At the DFT (r2SCAN) level, ordered Zr$_{3}$Al$_{0.5}$Ga$_{0.5}$Se in Amm2 shows a transverse speed of sound in a polycrystal of 2.904 km/s and an elastic Debye temperature of 348.0 K. At the DFT (PBEsol) level, CoTi$_{3}$ in Imm2 shows a transverse speed of sound in a polycrystal of 2.416 km/s and an elastic Debye temperature of 330.5 K. At the DFT-LDA level, AsO$_{8}$VY$_{2}$ in I-4m2 shows a transverse speed of sound in a polycrystal of 3.445 km/s and an elastic Debye temperature of 493.6 K. At the PET-OMAD-S (machine-learned potential) level, ordered AgAl$_{0.5}$Ga$_{0.5}$Se$_{2}$ in Pc shows a transverse speed of sound in a polycrystal of 1.764 km/s and an elastic Debye temperature of 204.5 K. According to PET-OMat-S (machine-learned potential), K2Li4LuScSb4 in C2/m has a transverse speed of sound in a polycrystal of 2.087 km/s and an elastic Debye temperature of 230.2 K. At the DFT (r2SCAN) level, CFe$_{2}$LaSi$_{2}$Y in Cm shows a transverse speed of sound in a polycrystal of 3.364 km/s and an elastic Debye temperature of 435.9 K. At the DFT (PBEsol) level, ordered Ga$_{0.25}$Al$_{0.75}$P$_{0.5}$Sb$_{0.5}$ in Cm shows a transverse speed of sound in a polycrystal of 3.069 km/s and an elastic Debye temperature of 350.9 K. According to DFT (PBEsol), CdHg$_{6}$S$_{2}$SeTe$_{4}$ in Cm has a transverse speed of sound in a polycrystal of 1.378 km/s and an elastic Debye temperature of 147.5 K.